DFT results

| compound | symmetry | method | arithmetic mean of the Voigt and Reuss shear moduli [GPa] | isotropic Young's modulus in the Voigt–Reuss–Hill (VRH) scheme [GPa] | highest Γ-point phonon frequency of the simulation cell [cm⁻¹] | mixing enthalpy with respect to C2/m LiSeO$_3$F and C2/m LiTeO$_3$F [meV/atom] | ν$_{VRH}$ |
|---|---|---|---|---|---|---|---|
| Li$_2$TeSeO$_6$F$_2$ | Cm, No. 8 | SevenNet-l3i5+D3(BJ) (machine-learned potential) | 10.33 | 26.56 | 949.9 | 9.486 | 0.286 |